Computed values

Within transition-state theory on ωB97M-V//r2SCAN+rVV10, the reaction O-H* + Hf(NMe2)4 → O-Hf(NMe2)3* + HNMe2 (Hf(NMe2)4 = tetrakis(dimethylamido)hafnium) at a full inhibitor layer of CF3C2H4SH (bound by CF3C2H4SH + OH* → C3H4SF3* + H2O; 3.3 per nm²) on amorphous HfO2 with 6.7 OH per 100 Å² of surface (1.19 nm² surface unit cell, gas-phase pressure of 10 Pa) (remark: not checked against measurements; an unconfirmed saddle; one patch of a glass that a learned potential made; the separated products may be too high; with estimated vibrations) is found to have a log10 of the net turnover frequency in s⁻¹ at 150 °C, neglecting competing reactions of -3.1, a log10 of the net turnover frequency in s⁻¹ at 250 °C, neglecting competing reactions of -4.0 and a log10 of the net turnover frequency in s⁻¹ at 350 °C, neglecting competing reactions of -4.7.